- ZnSe (F-43m), Se vacancy at the perfect screw dislocation, Burgers vector 1/2⟨110⟩, line along ⟨110⟩, lowest core structure found, one defect per 16.0 Å of line: dielectric-dependent r2SCAN hybrid on r2SCAN geometries (remark: the same calculation in r2SCAN missed its lab check in Si; the core shifts or is rebuilt, so it depends on the defects' spacing) dislocation binding energy of the defect with charge +2, positive if attractive 1.34 eV
- Si (Fd-3m), interstitial Na at the perfect screw dislocation, Burgers vector 1/2⟨110⟩, line along ⟨110⟩, core structure: glide set, reconstructed with a double period, one defect per 15.4 Å of line: HSE06 on r2SCAN geometries (remark: the same calculation in r2SCAN missed its lab check; the clean core has a lower form, which was corrected for) segregation energy to the dislocation with EF at VBM + 0.22 eV, sign chosen so that positive means attraction 1.36 eV, segregation energy to the dislocation with EF at VBM + 0.95 eV, sign chosen so that positive means attraction 1.36 eV
- Ge (germanium) (#227), Mn on Ge's site at the 30° Shockley partial, Burgers vector 1/6⟨112⟩, line along ⟨110⟩, glide plane (111), core structure: glide set, with its core atoms paired along the line, one defect per 16.1 Å of line: HSE06 on r2SCAN geometries (remark: the same calculation in r2SCAN missed its lab check in Si; an electronic state is unsure) segregation energy to the dislocation with EF at VBM + 0.11 eV, sign chosen so that positive means attraction 0.96 eV, segregation energy to the dislocation with EF at VBM + 0.61 eV, sign chosen so that positive means attraction 0.74 eV
- SiC (carborundum) (#216), Cu on Si's site at the C core of the 90° Shockley partial, Burgers vector 1/6⟨112⟩, line along ⟨110⟩, glide plane (111), core structure: glide set, with the double-period reconstruction, one defect per 12.3 Å of line: r²SCAN (remark: this method missed its lab check in Si) segregation energy to the dislocation with EF at VBM + 0.52 eV, sign chosen so that positive means attraction 1.62 eV, segregation energy to the dislocation with EF at VBM + 1.72 eV, sign chosen so that positive means attraction 1.73 eV
- W (wolfram) (#229), V on W's site at the 1/2⟨111⟩ edge dislocation, slip vector 1/2⟨111⟩ on (110), line sense along ⟨112⟩, one defect per 7.7 Å of dislocation length: r2SCAN on PBEsol geometries (remark: this method missed its lab check) dislocation binding energy Eb (Eb > 0 means attraction) 0.46 eV
- AlN (aluminium nitride) (#186), Ca on Al's site at the threading edge (a-type) dislocation, Burgers vector 1/3⟨11-20⟩, line along [0001], glide plane (1-100), core structure: 4 ring, one defect per 10.0 Å of line: r²SCAN (remark: this method missed its lab check in Si; the clean core has a lower form, which was corrected for) dislocation binding energy of the defect with charge -1, positive if attractive 3.66 eV, dislocation binding energy of the defect with charge 0, positive if attractive 3.80 eV
- GaAs (gallium monoarsenide) (#216), Se on As's site at the Ga core of the 90° Shockley partial, Burgers vector 1/6⟨112⟩, line along ⟨110⟩, glide plane (111), core structure: glide set, with the double-period reconstruction, one defect per 16.0 Å of line: r²SCAN (remark: this method missed its lab check in Si; includes the potential of a charged line, which depends on the cell) segregation energy to the dislocation with EF at VBM + 0.21 eV, sign chosen so that positive means attraction 0.55 eV, segregation energy to the dislocation with EF at VBM + 0.82 eV, sign chosen so that positive means attraction 0.55 eV
- InP (indium monophosphide) (#216), interstitial Ni at the P core of the 30° Shockley partial, Burgers vector 1/6⟨112⟩, line along ⟨110⟩, glide plane (111), core structure: glide set, with its core atoms paired along the line, one defect per 16.7 Å of line: HSE06 on r2SCAN geometries (remark: the same calculation in r2SCAN missed its lab check in Si; a lower bound; includes the potential of a charged line, which depends on the cell) defect–dislocation interaction energy at EF = Eg/2 above the VBM, attraction counted as positive, charge -1 at the core and +1 in bulk 0.45 eV
- Ta (elemental tantalum) (#229), Cr on Ta's site at the ⟨100⟩ edge dislocation, b = ⟨100⟩, line direction ⟨011⟩, slip plane (011), defect spacing of 9.3 Å along the line: RPBE on PBEsol geometries (remark: the same calculation in r2SCAN missed its lab check) dislocation binding energy Eb (Eb > 0 means attraction) 1.17 eV
- GaN (P63mc), Co on Ga's site at the threading mixed (a+c) dislocation, Burgers vector 1/3⟨11-23⟩, line along [0001], glide plane (1-100), lowest core structure found, one defect per 10.4 Å of line: dielectric-dependent r2SCAN hybrid on r2SCAN geometries (remark: the same calculation in r2SCAN missed its lab check in Si; may not be converged with the cell's size) defect–dislocation interaction energy at EF = Eg/2 above the VBM, attraction counted as positive, charge 0 at the core and -1 in bulk 0.99 eV
- GaP (gallium monophosphide) (#216), Ga vacancy at the Ga core of the 30° Shockley partial, Burgers vector 1/6⟨112⟩, line along ⟨110⟩, glide plane (111), core structure: glide set, with its core atoms paired along the line, one defect per 15.4 Å of line: r²SCAN (remark: this method missed its lab check in Si; includes the potential of a charged line, which depends on the cell) segregation energy to the dislocation with EF at VBM + 0.42 eV, sign chosen so that positive means attraction 1.86 eV, segregation energy to the dislocation with EF at VBM + 1.47 eV, sign chosen so that positive means attraction 0.68 eV
- BAs (boron monoarsenide) (#216), Cd on B's site at the As core of the 30° Shockley partial, Burgers vector 1/6⟨112⟩, line along ⟨110⟩, glide plane (111), core structure: glide set, with its core atoms paired along the line, one defect per 13.5 Å of line: dielectric-dependent r2SCAN hybrid on r2SCAN geometries (remark: the same calculation in r2SCAN missed its lab check in Si; includes the potential of a charged line, which depends on the cell) dislocation binding energy of the defect with charge -1, positive if attractive 1.65 eV
- GaSb (F-43m), interstitial Cu at the Sb core of the 30° Shockley partial, Burgers vector 1/6⟨112⟩, line along ⟨110⟩, glide plane (111), core structure: glide set, with its core atoms paired along the line, one defect per 17.3 Å of line: HSE06 on r2SCAN geometries (remark: the same calculation in r2SCAN missed its lab check in Si; includes the potential of a charged line, which depends on the cell; an electronic state is unsure) defect–dislocation interaction energy at EF = Eg/2 above the VBM, attraction counted as positive, charge -1 at the core and +1 in bulk 0.84 eV